| formula | symmetry | case | functional | remark | result |
|---|---|---|---|---|---|
| solid HfBr4 | - | molecular crystal, space group Pa-3, 8 formula units per primitive cell, hypothetical packing copied from the Ti analogue | PBE0-D4//rev-vdW-DF2 | the same calculation in rev-vdW-DF2 missed its lab check on differences between like compounds; the real compound may be bridged, and far less volatile | sublimation energy excluding zero-point and thermal contributions 67.4 kJ mol⁻¹; solid-to-gas enthalpy change at 298 K 62.4 kJ mol⁻¹; DFT-D4 dispersion term in the electronic sublimation energy 76.0 kJ mol⁻¹ |
| bixbyite diindium trioxide | - | complex of a germanium-for-indium substitution and the fluorine interstitial, charge +1, spin 1/2, on the In site with 6 O at a mean 2.18 Å, about C1 symmetry, nucleus: In with 6 O at 2.10 to 2.37 Å, 2.37 Å from the atom with the most spin | PBEsol on HSE06 geometries | a lower, rearranged state exists; the isotropic part lacks core polarization | Fermi contact hyperfine parameter a of ¹¹⁵In -47.8 MHz; ¹¹⁵In dipolar hyperfine coupling T (A∥ = A$_{iso}$ + 2T) -1.50 MHz |
| intralayer N interstitial in free-standing monolayer 2H-MoTe$_{2}$ | - | - | r2SCAN+rVV10 | - | equilibrium charge state at midgap 0.00 e |
| SiI$_{4}$ adsorption on Ru/Si-terminated CsCl-type RuSi(110) | - | - | optB88-vdW//rev-vdW-DF2 | the same calculation in rev-vdW-DF2 missed its lab check; a pose with a barely broken bond is lower; some starts fell apart, so it may be short-lived | adsorption energy E$_{ads}$ (negative = bound) -1.36 eV; ΔE$_{form}$ with HI, SiH$_{4}$ and H$_{2}$ gases as the energy reference -4.10 eV |
| indium zinc oxide (amorphous, 1 In per 1 Zn) | - | In atom (with a share of the trapped electrons; neighbours O at 2.04, 2.15, 2.29 and 2.29 Å; nearest metal Zn at 2.96 Å; 1.92 Å from the defect) at an O vacancy (charge 0; the missing O was bonded to 4 In; nearest metals In at 1.9 Å, In at 2.1 Å, In at 2.2 Å, In at 2.4 Å and Zn at 3.5 Å) | LAK on r2SCAN geometries | such values missed their lab check, which had only other elements; a learned potential made the glass; it may ionize in a larger cell | quadrupole coupling constant C_Q of ¹¹⁵In -226 MHz; asymmetry parameter η of the electric field gradient tensor 0.69 |
| amorphous InGaZnO$_{4}$ surface bearing 6.9 OH per square nanometre | - | etch step *Ga + *OH + HF(g) → *Ga-F + H2O(g) (HF turning OH into H2O, with its F going to Ga), 1.16 nm² cell | transition-state theory on ωB97M-V//r2SCAN+rVV10 | not checked against measurements; one patch of a glass that a learned potential made; the barrier may be largely the molecule's release from another site; the products lie above the transition state; the surface is metastable, as it has a lower form | log10 of the surface reaction rate constant in s⁻¹ at 25 °C, from the adsorbed state 8.6; log10 of the surface reaction rate constant in s⁻¹ at 250 °C, from the adsorbed state 10.0; log10 of the surface reaction rate constant in s⁻¹ at 600 °C, from the adsorbed state 10.8 |
| amorphous Nb2O5 | - | - | r2SCAN on r2SCAN+rVV10 cells | a learned potential made the glass | static dielectric constant 28.26; electronic dielectric constant 4.80 |
| amorphous Si$_{4}$O$_{5}$N$_{2}$ with one added Cu atom | - | charge -1, Fermi level at mid-gap, mean over cells' lowest sites | DD-PBE0 on r2SCAN geometries | not checked against measurements; a learned potential made the glass | E$_{sol}$ vs. isolated Cu atom -0.94 eV |
| Pd$_{3}$Tl$_{2}$Se$_{2}$ | R$\bar{3}$m, No. 166 | r2SCAN structure | r2SCAN + spin-orbit coupling | - | (ρ₀λ)_a, constant mean free path 24.6 ×10⁻¹⁶ Ω m²; ρλ along the c axis at constant λ 29.8 ×10⁻¹⁶ Ω m²; ρ$_{0λ}$ from the directionally averaged conductivity in the constant-mean-free-path approximation 26.1 ×10⁻¹⁶ Ω m² |
| HfO$_{2}$(001) (monoclinic, clean surface) | - | C atom (bonded to 3 H and C; one of 2 alike) of intact adsorbed acetylacetone (enol), coverage 0.95 per nm² | r2SCAN ΔSCF on r2SCAN+rVV10 geometries | its lab check passed, but had no case like this; the surface is metastable, as it has a lower form; at best metastable, as a reacted form is lower; a bond of the surface opens | C 1s core ionization energy (relative to the vacuum level of the surface with no adsorbate, calibrated using one experimental peak) 290.08 eV |
| HBr/hydroxylated m-ZrO$_{2}$($\bar{1}$11), bridging OH density 4.5 nm⁻² | - | coverage 0.75 per nm², intact | RPA@PBEsol//r2SCAN+rVV10 | not checked against measurements; at best metastable, as a reacted form is lower in r2SCAN+rVV10 | adsorption energy (negative if bound) -0.34 eV |
| t-HfO$_{2}$:Gd (P42/nmc) with 6.25% Gd on the cation sublattice and 1.56% charge-compensating V_O on the O sublattice | - | clamped to the polar phase's (111) plane at -2% biaxial strain, in its own lowest orientation, one quasi-random Hf30Gd2O63 cell | HSE06 on r2SCAN+rVV10 geometries | not checked against measurements; the tetragonal cell is distorted, and is tetragonal only on average; 4f levels left out | computed VBM–CBM gap (counting any defect levels) 5.96 eV |
| columbium (Nb) | Im$\bar{3}$m, No. 229 | in tension along [100], other stresses relaxed | r2SCAN meta-GGA | - | transverse strain along [010] at 1% tensile strain -0.3 %; transverse strain along [010] at 2.5% tensile strain -0.8 %; transverse strain along [010] at 5% tensile strain -1.6 % |
| amorphous InGaZnO_x (In/Ga/Zn molar ratio 1/4/1) | - | In atom (bonded to 6 O at 2.06 to 2.62 Å), defect-free, quenched sample 2 | r2SCAN with semicore states | such values missed their lab check, which had only other elements; a learned potential made the glass | quadrupole coupling constant C_Q of ¹¹⁵In -164 MHz |
| Si(111), with one H on each top Si atom | - | etch step (*Si)3Si(OH) + H2O(g) → (*Si)2Si(OH)2 + *SiH (H2O breaking the Si-Si back bond), 1.15 nm² cell | r2SCAN+rVV10 | not checked against measurements | reactant adsorption energy (negative if bound) -0.46 eV; reaction energy from separated reactants to product -0.19 eV |
| amorphous InGaZnO_x (In/Ga/Zn molar ratio 2/1/1) | - | O atom (bonded to 2 In and 1 Ga at 1.90 to 2.14 Å), defect-free, quenched sample 3 | r2SCAN with semicore states | such values missed their lab check; a learned potential made the glass | electric quadrupole coupling constant C_Q of the O-17 nucleus 4.12 MHz |
| SiF$_{2}$(CH$_{3}$)$_{2}$(a) → SiF$_{2}$CH$_{3}$(a) + CH$_{3}$(a) on the tungsten (110) surface | - | - | harmonic transition-state theory on RPBE//rev-vdW-DF2 | the saddle is mainly another motion than the bond's breaking | log10 of the backward rate constant in site⁻¹ s⁻¹ at 300 °C and unit coverages -3.0; log10 of the fraction of gas-phase collisions with the surface that lead to reaction at 300 °C -16.6 |
| Al3Zr | I4/mmm | Mg on Zr's site, D023 structure | r2SCAN + defect scattering theory | not checked against measurements | direction-averaged residual resistivity per atomic percent in the dilute limit 32.3 μΩ cm per at.%; Δρ$_{0}$,a/c in the dilute limit 24.8 μΩ cm per at.%; specific residual resistivity along the c axis (dilute limit) 47.4 μΩ cm per at.% |
| O$_{2}$ molecule at an interstitial site in amorphous InGaZnO with an In:Ga:Zn ratio of 1:1:2 | - | at a site beside a void where it rests at charge 0 as a triplet O2 molecule, with O bonded to no metal, and O bonded to Zn at 2.36 Å, Zn at 2.44 Å | r2SCAN meta-GGA | a learned potential made the glass; not checked against measurements, and a related check on crystals missed; one site in one model | effective correlation energy U -0.12 eV |
| +2 charged peroxide defect (self-trapped holes) in amorphous indium gallium zinc oxide (In:Ga:Zn = 4:2:3) | - | mean over sites at the top of the valence band, Fermi level at the conduction band minimum, against the perfect film | HSE06 hybrid DFT | a learned potential made the glass; not checked against measurements, and a related check on crystals missed | defect formation energy E^f[X^q] for q = +2 2.88 eV |
| borophosphosilicate glass with three B and two P to 14 Si (modelled as Si28B6P4O75) | - | reaction Si-O + H2O → Si-OH + H-O of one molecule with one Si-O bond, at one 1.62 Å bond picked for a low transition state, with the attacked Si bonded to 4 O, and the leaving O to 2 Si at an angle of 144° to the bond, at the transition state | r2SCAN+rVV10 | the glass is a bond-switching model | Bader atomic charge Q of the attacked silicon centre 3.26 e; AIM charge on the departing oxygen atom -1.55 e; Bader charge of the oxygen from the molecule -1.44 e; net atomic charge of the transferred H from Bader analysis 0.66 e |
| α-cristobalite SiO2(101) with 4.9 single silanols per nm² | - | reaction O-SiH(NMe2)2* + H → O-SiH(NMe2)* + HNMe2 (ligand's removal by a hydrogen atom; following O-H* + SiH(NMe2)3 → O-SiH(NMe2)2* + HNMe2; the grafted Si is bonded to one O of the surface), 1.63 nm² cell | RPBE//r2SCAN+rVV10 | not checked against measurements; the saddle covers only part of the step | E$_{a}$ from the adsorbed state 0.36 eV; E$_{TS}$ relative to separated reactants 0.46 eV; E$_{b}$,rev referenced to the adsorbed products 0.06 eV; ΔE‡_overall, largest rise from any state to a subsequent one, desorption step included 0.46 eV |
| CoCp(CO)2 adsorbed on Co/Si-terminated CoSi(100) | - | - | rev-vdW-DF2 | - | shortest Co–Si bond length between adsorbate and surface 2.39 angstrom; nearest-neighbor distance from adsorbate Co to surface Co 2.60 angstrom; shortest C–Co bond length between adsorbate and surface 1.79 angstrom; largest Co-C bond length inside the adsorbate 2.16 angstrom; maximum C-C bond length within the adsorbate 1.45 angstrom; largest C-O bond length inside the adsorbate 1.18 angstrom |
| the aqueous cleavage of the Si-O bond of Si(OH)3-OCH3 (a cluster model of deposited SiO2) by HF with H3O⁺ | - | 3 further explicit waters, etchant at 1 mol/L, its parts already together, associative path | r2SCAN-D4/SMD//B3LYP-D4 | this method missed its lab check; the change with temperature is unreliable | log10 of the reaction rate per bond in 1/s from the Eyring equation at 80 °C with the preassociated etchant complex at 1 M 3.7 |
| SiClCH3* dissociation into CH3* and SiCl* on Ru(0001) | - | - | rev-vdW-DF2 | not checked against measurements | ΔE$_{rxn}$ (species adsorbed separately) -0.11 eV |
| TlCu2Se2 | I4/mmm | r2SCAN structure | DFT (PBEsol) | - | G/A (ballistic) across (001) 0.176 ×10¹⁵ S/m²; G/A (ballistic) across (100) 0.394 ×10¹⁵ S/m²; G/A (ballistic) across (110) 0.400 ×10¹⁵ S/m²; G/A (ballistic) across (101) 0.384 ×10¹⁵ S/m²; G/A (ballistic) across (111) 0.395 ×10¹⁵ S/m² |
| the gas-phase dissociative electron attachment e⁻ + WSF4 → WSF3 + F⁻ | - | - | B2GP-PLYP-D3(BJ)//ωB97X-D3(BJ) | not checked against measurements | minimum energy thermochemically required for the reaction at 0 K 2.13 eV |
| near-interface oxygen vacancy in a-HfO$_{2}$/a-In$_{3}$GaZn$_{2}$O$_{8}$ | - | 0.0 Å into the amorphous HfO2 from interface 2, total charge +1, reaction: H in the O vacancy → the vacancy + H on a nearby anion | r2SCAN meta-GGA | one path at one site in one model; the products have a lower arrangement; not checked against measurements | reverse barrier 0.13 eV |
| amorphous InGaZnO_x (In/Ga/Zn molar ratio 2/2/1) | - | Ga atom (bonded to 4 O; 2.68 Å from the defect) at interstitial H (charge -1; as a hydroxyl; nearest metals Ga at 2.7 Å, In at 2.7 Å, In at 2.8 Å, In at 2.9 Å and In at 3.1 Å) | r2SCAN meta-GGA | not checked against measurements; a learned potential made the glass; metals trap two of the electrons, and in HSE06 such forms are almost never as stable as charge +1; without the cell's charged background, about 0.2 eV higher per unit of positive charge; with the core hole its sign may differ | ΔE$_{B}$(Ga 1s, initial state) with respect to the pristine-film Ga average 0.28 eV; ΔE$_{B}$(Ga 1s, initial state) with respect to the same site in the defect-free cell 0.15 eV |
| fluorinated w-ZnO(10$\bar{1}$0) (11.9 F/nm²) | - | reaction ZnBr2* → Zn vacancy + ZnBr2(g) at a top Zn atom (originally bonded to 4 F and 1 O), 1.34 nm² cell | rev-vdW-DF2//r2SCAN+rVV10 | not checked against measurements; a state may be metastable; the surface is metastable, as it has a lower form | ΔE$_{des}$ of the etch product 1.92 eV |
| polar orthorhombic ZrO$_{2}$ with Ti substituting for 6.25% of the cations | - | stress-free, one quasi-random Zr30Ti2O64 cell, uniform polarization reversal with the polar and spacer layers swapping roles | r2SCAN+rVV10 | not checked against measurements; the band's highest image may be no saddle; another path to the same state is lower | activation barrier for ferroelectric switching 83.7 meV per formula unit |
| elementary step Si$_{3}$H$_{8}$* → SiH$_{3}$SiH$_{2}$SiH$_{2}$* + H* on the Si termination of C54-TiSi$_{2}$(111) at 8.8 nm⁻² Si precoverage | - | 1.36 nm² cell | optB88-vdW//rev-vdW-DF2 | not checked against measurements | ΔE$_{rxn}$ (species adsorbed separately) -0.53 eV |